Computed values

Rb₂K₂Mg₄Bi₃Sb (space group I4mm) by PBEsol0 (remark: doubtful: it includes the strain energy of another functional's geometry) → mixing energy relative to RbKMg₂Bi₂ and RbKMg₂Sb₂ in the P4mm structure 1.141 meV atom⁻¹